First-principles data

At the PBEsol level, Li4Au3Sb (I4/mmm) shows a frequency of the lowest Γ-point optical mode (negative values denote imaginary frequencies) of 49.75 cm-1.
According to HSE06, HgPb₅S₄Se₂ (P6̄m2) has a mean atomic volume of 33 A^3/atom.
At the LDA level, C₇H₅F₂NO (P2₁) (at p = 6 GPa) shows a calculated bandgap energy of 3.1 eV.
At the OFR2 level, Cu₂Ni₄Co (C2/m) shows an electronic density of states near the Fermi level (within about 0.2 eV) of 1.079 states/eV per atom, a spin polarization around the Fermi energy of -67.55 % and a largest atomic spin magnetic moment of 1.801 μ_B.
According to PBEsol+D3(BJ), RbMgAgTe2 (I-4m2) has a conduction-band effective mass of 0.15 m₀.
According to PBEsol, BaSe₂Mo₂O₁₁ (Cmc2₁) (+2.25% equibiaxial strain in (010)) has a conduction-band effective mass of 2.18 m₀.
According to HSE06, EuFCl (P4/nmm) (-1% uniaxial strain along [001]) has a net spin moment of 2.3 μB/atom.
According to r2SCAN+D3(BJ)-ATM, C₁₈H₁₀Cl₂ (P1̄) (remark: doubtful) has a conduction-band effective mass of 4.51 m₀.